First-principles data

gas-phase reaction YPh3 → YPh2 + Ph
functional: a collision-limit estimate on CCSD(T)//PBE0-D3(BJ)
remark: not checked against measurements
log10 of the upper limit to the high-pressure-limit rate constant (s⁻¹) at 200 °C: -18.3
log10 of the upper limit to the high-pressure-limit rate constant (s⁻¹) at 300 °C: -11.7
log10 of the upper limit to the high-pressure-limit rate constant (s⁻¹) at 400 °C: -7.1

gas-phase reaction HfHCl3 → HfCl3 + H
functional: a collision-limit estimate on CCSD(T)//PBE0-D3(BJ)
remark: not checked against measurements
log10 of the upper limit to the high-pressure-limit rate constant (s⁻¹) at 200 °C: -18.8
log10 of the upper limit to the high-pressure-limit rate constant (s⁻¹) at 300 °C: -12.7
log10 of the upper limit to the high-pressure-limit rate constant (s⁻¹) at 400 °C: -8.4

the gas-phase reaction [MgH2]2 → 2 MgH2
functional: a collision-limit estimate on ωB97M-V//PBE0-D3(BJ)
remark: not checked against measurements
log10 of the upper limit to the high-pressure-limit rate constant (s⁻¹) at 200 °C: 2.2
log10 of the upper limit to the high-pressure-limit rate constant (s⁻¹) at 300 °C: 4.6
log10 of the upper limit to the high-pressure-limit rate constant (s⁻¹) at 400 °C: 6.2

gas-phase reaction SnCl3(NSi2H6) → SnCl3 + NSi2H6, NSi2H6: disilylamido
functional: a collision-limit estimate on r²SCAN-D4//PBE0-D3(BJ)
remark: not checked against measurements
log10 of the upper limit to the high-pressure-limit rate constant (s⁻¹) at 200 °C: -12.4
log10 of the upper limit to the high-pressure-limit rate constant (s⁻¹) at 300 °C: -6.8
log10 of the upper limit to the high-pressure-limit rate constant (s⁻¹) at 400 °C: -2.9

gas-phase reaction Si(nPr)(NMe2)3 → Si(NMe2)3 + nPr
functional: a collision-limit estimate on CCSD(T)//PBE0-D3(BJ)
remark: not checked against measurements
log10 of the upper limit to the high-pressure-limit rate constant (s⁻¹) at 200 °C: -19.9
log10 of the upper limit to the high-pressure-limit rate constant (s⁻¹) at 300 °C: -12.8
log10 of the upper limit to the high-pressure-limit rate constant (s⁻¹) at 400 °C: -7.7

gas-phase reaction TiCl3(OtBu) → TiCl2(OtBu) + Cl
functional: a collision-limit estimate on PBE0-D3(BJ)
remark: not checked against measurements
log10 of the upper limit to the high-pressure-limit rate constant (s⁻¹) at 200 °C: -25.2
log10 of the upper limit to the high-pressure-limit rate constant (s⁻¹) at 300 °C: -17.7
log10 of the upper limit to the high-pressure-limit rate constant (s⁻¹) at 400 °C: -12.5

gas-phase reaction TeCl(OMe) → TeCl + OMe
functional: a collision-limit estimate on r²SCAN-D4//PBE0-D3(BJ)
remark: not checked against measurements; spin-orbit coupling is treated only roughly
log10 of the upper limit to the high-pressure-limit rate constant (s⁻¹) at 200 °C: -4.8
log10 of the upper limit to the high-pressure-limit rate constant (s⁻¹) at 300 °C: -1.0
log10 of the upper limit to the high-pressure-limit rate constant (s⁻¹) at 400 °C: 1.8

gas-phase reaction InCl3 → InCl2 + Cl
functional: a collision-limit estimate on PBE0-D3(BJ)
remark: not checked against measurements
log10 of the upper limit to the high-pressure-limit rate constant (s⁻¹) at 200 °C: -21.6
log10 of the upper limit to the high-pressure-limit rate constant (s⁻¹) at 300 °C: -14.8
log10 of the upper limit to the high-pressure-limit rate constant (s⁻¹) at 400 °C: -10.0

gas-phase reaction W(NtBu)2Cl2 → W(NtBu)2Cl + Cl
functional: a collision-limit estimate on r²SCAN-D4//PBE0-D3(BJ)
remark: not checked against measurements
log10 of the upper limit to the high-pressure-limit rate constant (s⁻¹) at 200 °C: -31.6
log10 of the upper limit to the high-pressure-limit rate constant (s⁻¹) at 300 °C: -23.0
log10 of the upper limit to the high-pressure-limit rate constant (s⁻¹) at 400 °C: -16.9

gas-phase reaction [Al(SiMe3)3]2 → 2 Al(SiMe3)3
functional: a collision-limit estimate on ωB97M-V//PBE0-D3(BJ)
remark: not checked against measurements
log10 of the upper limit to the high-pressure-limit rate constant (s⁻¹) at 200 °C: 10.3
log10 of the upper limit to the high-pressure-limit rate constant (s⁻¹) at 300 °C: 12.7

gas-phase reaction PCl2(OEt) → PCl2 + OEt
functional: a collision-limit estimate on r²SCAN-D4//PBE0-D3(BJ)
remark: not checked against measurements
log10 of the upper limit to the high-pressure-limit rate constant (s⁻¹) at 200 °C: -17.3
log10 of the upper limit to the high-pressure-limit rate constant (s⁻¹) at 300 °C: -10.8
log10 of the upper limit to the high-pressure-limit rate constant (s⁻¹) at 400 °C: -6.2

the gas-phase reaction WF3(OH)3 → WF2(OH)3 + F
functional: a collision-limit estimate on PBE0-D3(BJ)
remark: not checked against measurements
log10 of the upper limit to the high-pressure-limit rate constant (s⁻¹) at 200 °C: -31.6
log10 of the upper limit to the high-pressure-limit rate constant (s⁻¹) at 300 °C: -23.0
log10 of the upper limit to the high-pressure-limit rate constant (s⁻¹) at 400 °C: -17.0

gas-phase reaction [InHMe2]2 → 2 InHMe2
functional: a collision-limit estimate on CCSD(T)//PBE0-D3(BJ)
remark: not checked against measurements
log10 of the upper limit to the high-pressure-limit rate constant (s⁻¹) at 200 °C: 8.3
log10 of the upper limit to the high-pressure-limit rate constant (s⁻¹) at 300 °C: 10.3
log10 of the upper limit to the high-pressure-limit rate constant (s⁻¹) at 400 °C: 11.7

gas-phase reaction ZnCl(NHEt) → ZnCl + NHEt
functional: a collision-limit estimate on PBE0-D3(BJ)
remark: not checked against measurements
log10 of the upper limit to the high-pressure-limit rate constant (s⁻¹) at 200 °C: -14.5
log10 of the upper limit to the high-pressure-limit rate constant (s⁻¹) at 300 °C: -8.8
log10 of the upper limit to the high-pressure-limit rate constant (s⁻¹) at 400 °C: -4.8

gas-phase reaction MoCl(NH2)4 → Mo(NH2)4 + Cl
functional: a collision-limit estimate on CCSD(T)//PBE0-D3(BJ)
remark: not checked against measurements
log10 of the upper limit to the high-pressure-limit rate constant (s⁻¹) at 200 °C: -20.6
log10 of the upper limit to the high-pressure-limit rate constant (s⁻¹) at 300 °C: -14.3
log10 of the upper limit to the high-pressure-limit rate constant (s⁻¹) at 400 °C: -9.9

gas-phase reaction Fe(mmp)2 → Fe(mmp) + mmp, mmp: 1-methoxy-2-methyl-2-propoxo
functional: a collision-limit estimate on PBE0-D3(BJ)
remark: not checked against measurements
log10 of the upper limit to the high-pressure-limit rate constant (s⁻¹) at 200 °C: -25.9
log10 of the upper limit to the high-pressure-limit rate constant (s⁻¹) at 300 °C: -17.7
log10 of the upper limit to the high-pressure-limit rate constant (s⁻¹) at 400 °C: -12.0

gas-phase reaction Sc(nPr)3 → Sc(nPr)2 + nPr
functional: a collision-limit estimate on ωB97M(2)//PBE0-D3(BJ)
remark: not checked against measurements
log10 of the upper limit to the high-pressure-limit rate constant (s⁻¹) at 200 °C: -11.7
log10 of the upper limit to the high-pressure-limit rate constant (s⁻¹) at 300 °C: -6.1
log10 of the upper limit to the high-pressure-limit rate constant (s⁻¹) at 400 °C: -2.2

gas-phase reaction ZrCl(NH2)3 → ZrCl(NH2)2 + NH2
functional: a collision-limit estimate on ωB97M-V//PBE0-D3(BJ)
remark: not checked against measurements
log10 of the upper limit to the high-pressure-limit rate constant (s⁻¹) at 200 °C: -27.7
log10 of the upper limit to the high-pressure-limit rate constant (s⁻¹) at 300 °C: -19.8
log10 of the upper limit to the high-pressure-limit rate constant (s⁻¹) at 400 °C: -14.2

gas-phase reaction SiHBr3 → SiHBr2 + Br
functional: a collision-limit estimate on ωB97M(2)//PBE0-D3(BJ)
remark: not checked against measurements
log10 of the upper limit to the high-pressure-limit rate constant (s⁻¹) at 200 °C: -24.7
log10 of the upper limit to the high-pressure-limit rate constant (s⁻¹) at 300 °C: -17.3
log10 of the upper limit to the high-pressure-limit rate constant (s⁻¹) at 400 °C: -12.2

gas-phase reaction WCl → W + Cl
functional: a collision-limit estimate on ωB97M(2)//PBE0-D3(BJ)
remark: not checked against measurements; a ground state's spin is unsure
log10 of the upper limit to the high-pressure-limit rate constant (s⁻¹) at 200 °C: -31.4
log10 of the upper limit to the high-pressure-limit rate constant (s⁻¹) at 300 °C: -23.4
log10 of the upper limit to the high-pressure-limit rate constant (s⁻¹) at 400 °C: -17.8

gas-phase reaction BFCl2 → BCl2 + F
functional: a collision-limit estimate on PBE0-D3(BJ)
remark: not checked against measurements
log10 of the upper limit to the high-pressure-limit rate constant (s⁻¹) at 200 °C: -56.6
log10 of the upper limit to the high-pressure-limit rate constant (s⁻¹) at 300 °C: -43.7
log10 of the upper limit to the high-pressure-limit rate constant (s⁻¹) at 400 °C: -34.7

gas-phase reaction La(thd)3 → La(thd)2 + thd, thd: 2,2,6,6-tetramethyl-3,5-heptanedionato
functional: a collision-limit estimate on PBE0-D3(BJ)
remark: not checked against measurements; the functionals disagree widely
log10 of the upper limit to the high-pressure-limit rate constant (s⁻¹) at 200 °C: -32.5
log10 of the upper limit to the high-pressure-limit rate constant (s⁻¹) at 300 °C: -22.9
log10 of the upper limit to the high-pressure-limit rate constant (s⁻¹) at 400 °C: -16.2

the gas-phase reaction AlHMe2 → AlHMe + Me
functional: a collision-limit estimate on ωB97M-V//PBE0-D3(BJ)
remark: not checked against measurements
log10 of the upper limit to the high-pressure-limit rate constant (s⁻¹) at 200 °C: -21.3
log10 of the upper limit to the high-pressure-limit rate constant (s⁻¹) at 300 °C: -14.4
log10 of the upper limit to the high-pressure-limit rate constant (s⁻¹) at 400 °C: -9.6

gas-phase reaction AsCl2Br → AsCl2 + Br
functional: a collision-limit estimate on PBE0-D3(BJ)
remark: not checked against measurements
log10 of the upper limit to the high-pressure-limit rate constant (s⁻¹) at 200 °C: -11.4
log10 of the upper limit to the high-pressure-limit rate constant (s⁻¹) at 300 °C: -6.6
log10 of the upper limit to the high-pressure-limit rate constant (s⁻¹) at 400 °C: -3.2